Computed values

According to r2SCAN meta-GGA, Ca$_2$PtGa$_3$ (space group Cm) has an elastic constant (C11) of 97.6 GPa, an elastic constant (C12) of 46.0 GPa, an elastic constant (C13) of 44.3 GPa, an elastic constant (C22) of 135 GPa, an elastic constant (C23) of 47.0 GPa and an elastic constant (C33) of 104 GPa.

According to r2SCAN+U, SrMgFe(PO$_4$)$_2$ (space group P-1) has an elastic constant (C11) of 161 GPa, an elastic constant (C12) of 70.7 GPa, an elastic constant (C13) of 59.4 GPa, an elastic constant (C22) of 114 GPa, an elastic constant (C23) of 70.7 GPa and an elastic constant (C33) of 148 GPa.

At the r2SCAN meta-GGA level, SrNiSi (space group P213) shows an elastic constant (C11) of 113 GPa, an elastic constant (C12) of 56.3 GPa and an elastic constant (C44) of 39.6 GPa.

According to r2SCAN meta-GGA, La$_4$IrSn$_2$ (space group C2/m) has an elastic constant (C44) of 30.2 GPa, an elastic constant (C55) of 21.9 GPa, an elastic constant (C66) of 22.3 GPa, an elastic constant (C15) of 2.2 GPa, an elastic constant (C25) of -5.4 GPa and an elastic constant (C35) of -1.6 GPa.